First-principles data

DFT-r2SCAN run on AgCuF3 in C2/c finished: frozen-geometry energy gain of ferromagnetic over antiparallel order = -29.0 meV per magnetic atom, shift in FM stabilisation energy relative to antiparallel order for each 1% of volume expansion = -0.04 meV per magnetic atom, volume change on going from antiparallel to parallel spin order = -0.01 %, local moment size ratio mFM/m_AFM = 1.05
r2SCAN+U run on monoclinic MnAs₂O₄ in P2₁, no. 4 finished: frozen-geometry energy gain of ferromagnetic over antiparallel order = -51.8 meV per magnetic atom, shift in FM stabilisation energy relative to antiparallel order for each 1% of volume expansion = 1.51 meV per magnetic atom, local moment size ratio mFM/m_AFM = 1.01
DFT-r2SCAN run on monoclinic FeNiAs₄ in P2/m, no. 10 finished: frozen-geometry energy gain of ferromagnetic over antiparallel order = -7.8 meV per magnetic atom, shift in FM stabilisation energy relative to antiparallel order for each 1% of volume expansion = -0.06 meV per magnetic atom, local moment size ratio mFM/m_AFM = 1.01, volume change on going from antiparallel to parallel spin order = -0.01 %
r2SCAN+U run on Ba2FeMoO6 in I4/mmm finished: frozen-geometry energy gain of ferromagnetic over antiparallel order = -12.8 meV per magnetic atom, shift in FM stabilisation energy relative to antiparallel order for each 1% of volume expansion = 0.87 meV per magnetic atom, volume change on going from antiparallel to parallel spin order = 0.08 %, local moment size ratio mFM/m_AFM = 1.00, absolute change in E_AFM − EFM at ΔV/V = +1% = 0.87 meV per magnetic atom, magnitude of the volume change needed to make the two magnetic orders degenerate = 14.7 %
r2SCAN+rVV10 run on BiCu₃O₂(SeO₃)₂Cl francisite finished: frozen-geometry energy gain of ferromagnetic over antiparallel order = -0.1 meV per magnetic atom, shift in FM stabilisation energy relative to antiparallel order for each 1% of volume expansion = 0.01 meV per magnetic atom, local moment size ratio mFM/m_AFM = 1.00, volume change on going from antiparallel to parallel spin order = 0.00 %
r2SCAN+U run on rhombohedral CoTcF₆ in R3̄, no. 148 finished: frozen-geometry energy gain of ferromagnetic over antiparallel order = -28.1 meV per magnetic atom, shift in FM stabilisation energy relative to antiparallel order for each 1% of volume expansion = 1.67 meV per magnetic atom, volume change on going from antiparallel to parallel spin order = 2.22 %, local moment size ratio mFM/m_AFM = 1.01, absolute change in E_AFM − EFM at ΔV/V = +1% = 1.67 meV per magnetic atom, magnitude of the volume change needed to make the two magnetic orders degenerate = 16.7 %
DFT-r2SCAN run on cubic perovskite TlNiF₃ finished: frozen-geometry energy gain of ferromagnetic over antiparallel order = -96.3 meV per magnetic atom, shift in FM stabilisation energy relative to antiparallel order for each 1% of volume expansion = 2.84 meV per magnetic atom, volume change on going from antiparallel to parallel spin order = 0.71 %, local moment size ratio mFM/m_AFM = 1.03, percentage loss of antiferromagnetic stabilisation energy (vs FM) under 1% tensile volumetric strain = 2.9 %, energy of the ferromagnetic state relative to the antiferromagnetic state at the same geometry = 96 meV per magnetic atom
DFT-r2SCAN run on Zr2Re3Fe in R-3m finished: frozen-geometry energy gain of ferromagnetic over antiparallel order = 25.7 meV per magnetic atom, shift in FM stabilisation energy relative to antiparallel order for each 1% of volume expansion = 0.75 meV per magnetic atom, volume change on going from antiparallel to parallel spin order = 0.05 %, local moment size ratio mFM/m_AFM = 1.08
r2SCAN+rVV10 run on Cs2CoMnF6 in I4/mmm finished: frozen-geometry energy gain of ferromagnetic over antiparallel order = -62.4 meV per magnetic atom, shift in FM stabilisation energy relative to antiparallel order for each 1% of volume expansion = 2.21 meV per magnetic atom, volume change on going from antiparallel to parallel spin order = 0.61 %, local moment size ratio mFM/m_AFM = 1.01
r2SCAN+rVV10 run on FeOCl in Pmmn finished: frozen-geometry energy gain of ferromagnetic over antiparallel order = -206.8 meV per magnetic atom, shift in FM stabilisation energy relative to antiparallel order for each 1% of volume expansion = 2.17 meV per magnetic atom, volume change on going from antiparallel to parallel spin order = 1.96 %, local moment size ratio mFM/m_AFM = 1.03, percentage loss of antiferromagnetic stabilisation energy (vs FM) under 1% tensile volumetric strain = 1.0 %, energy of the ferromagnetic state relative to the antiferromagnetic state at the same geometry = 207 meV per magnetic atom
DFT-r2SCAN run on rhombohedral ScMn₂Co₃ in R3m, no. 160 finished: frozen-geometry energy gain of ferromagnetic over antiparallel order = 83.2 meV per magnetic atom, shift in FM stabilisation energy relative to antiparallel order for each 1% of volume expansion = 0.47 meV per magnetic atom, volume change on going from antiparallel to parallel spin order = 0.33 %, local moment size ratio mFM/m_AFM = 1.09
DFT-r2SCAN run on cubic MnFeBe₄ in F4̄3m, no. 216 finished: frozen-geometry energy gain of ferromagnetic over antiparallel order = 69.3 meV per magnetic atom, shift in FM stabilisation energy relative to antiparallel order for each 1% of volume expansion = -1.85 meV per magnetic atom, volume change on going from antiparallel to parallel spin order = -0.85 %, local moment size ratio mFM/m_AFM = 0.95